Calculated properties

| compound | space group | system | functional | conduction band minimum below the vacuum level [eV] |
|---|---|---|---|---|
| KHBr2 | P63/mmc | (11-20) surface, 7.7 Å film | HSEsol | 1.52 |